compound  case  theory  remark  distance from the attacked Mg to the leaving O [Å]  distance from the attacked Mg to the molecule's attacking H [Å]  distance from the molecule's attacking H to the transferred H [Å]  distance from the leaving O to the transferred H [Å]
MgSiO₃ with an amorphous structure  reaction Mg-O + H2 → Mg-H + H-O of one molecule with one Mg-O bond, at one 2.02 Å bond picked for a low product, with the attacked Mg bonded to 5 O, and the leaving O to 1 Si and 2 Mg at angles of 91° and 137° to the bond, in the product  r2SCAN+rVV10  a learned potential made the glass; other bonds change too  4.23  1.79  5.58  1.00